Calculated properties

According to rev-vdW-DF2, the reaction Ru(cyclo[CH2CHCHCHCHCH])* → Ru* + cyclo[CH2CHCHCHCHCH]* on Ru(0001) precovered with 3.9 CO per nm² (lateral cell area: 1.02 nm²) (remark: DFT didn't follow the whole path) has a ruthenium-carbon distance in the activated complex (bond being broken) of 2.19 Å, a modulus of the imaginary harmonic frequency of the transition structure on a rigid slab of 52 cm⁻¹, a q_Bader(ads) at the TS of -0.24 e and a zero-point energy contribution to the forward activation barrier of -0.11 eV. At the rev-vdW-DF2 level, the elementary step Ru(CO)₅* → Ru(CO)₄* + CO* over the Al termination of RuAl(100) in the presence of preadsorbed hydrogen (16.1 atoms/nm²) (lateral cell area: 1.61 nm²) shows a ruthenium-carbon distance in the activated complex (bond being broken) of 2.60 Å, a modulus of the imaginary harmonic frequency of the transition structure on a rigid slab of 103 cm⁻¹, a q_Bader(ads) at the TS of -1.68 e and a zero-point energy contribution to the forward activation barrier of -0.03 eV.